Crystal & Space group & System & Method & Result \\
\hline
Sc3InO4Cl2Br2 & Fmm2, #42 & - & MACE-MPA-0+D3(BJ) (machine-learned potential) & formation energy -2.71 eV/atom \\
HfTe2S & P2_1/m, #11 & - & r2SCAN+D3(BJ)-ATM & formation energy -0.93 eV/atom \\
Cu3Al & I4/mmm & - & PBEsol & resistivity at 300 K 4.5 μΩ cm \\
AgInSn2 & P4/mmm & +4.5% shear strain between [100] and [001] & PBEsol & density of states within about 0.2 eV of the Fermi level 0.381 states/eV per atom; mean Fermi velocity 9.487 10⁵ m/s; shear stress 0.333 GPa \\
HgZnS2 & Pmc21 & - & PBEsol & volume 22.0 Å³/atom \\
Ca2ZnSn & P4/mmm, #123 & - & OFR2 & density of states within about 0.2 eV of the Fermi level 0.356 states/eV per atom; mean Fermi velocity 7.290 10⁵ m/s \\
γ-Ge3N4 & Fd-3m & +1.5% uniaxial strain along [111] & PET-OMat-S (machine-learned potential) & volume 10.4 Å³/atom \\
BaCuAlSi2 & I-4m2, #119 & - & r2SCAN+SOC & density of states within about 0.2 eV of the Fermi level 0.207 states/eV per atom \\